{"formula": "C54-type TiSi2(001), clean and reconstructed, after N adsorption at 3.8 nm⁻²", "case": "lateral cell area of 1.57 nm²", "xc": "r2SCAN+rVV10", "remark": "a rebuilt layer, which a real surface needn't reach", "nbb,broken per simulation cell": 19}
{"formula": "isolated slab with 6 metal-atom layers built from bulk antipolar Pbca Hf0.5Zr0.5O2 in the (100) orientation", "case": "top and bottom each with 1 replacement(s) of one O by 2 Cl per 27 Å² cell, alternating atomic layers of Hf and Zr, (hkl) in the 10.0 × 5.2 × 5.1 Å setting", "xc": "one-shot HSE06 on r2SCAN+rVV10 orbitals and geometries", "remark": "not checked against measurements; the k-mesh can miss a band edge", "ionization energy averaged over both surfaces [eV]": 8.41, "mean of the top- and bottom-surface EAs [eV]": 3.94, "calculated E_gap (counting any surface states) [eV]": 4.48}
{"formula": "(10-10) surface of ruthenium carrying 4.4 F per nm² on the terrace", "case": "etch step *RuO3 + *F → RuO3F(g) (the Ru is an adatom, and takes F from the terrace), lateral cell area of 0.92 nm²", "xc": "r2SCAN+rVV10", "remark": "not checked against measurements; its electronic state is in doubt; r2SCAN+rVV10's magnetism here may be an artefact; the open-shell product is less sure", "energy to desorb the gaseous product [eV]": 7.09}
{"formula": "Y at the Σ17 (530)[001] symmetric tilt boundary in bcc Mo", "case": "preferred segregation site, areal solute density 1/0.87 nm⁻²", "xc": "r2SCAN", "shortest Y-Mo distance from the solute [Å]": 2.79, "Bader charge of solute Y [e]": 1.37, "site volume of the Y solute from Voronoi tessellation [Å^3]": 19.5}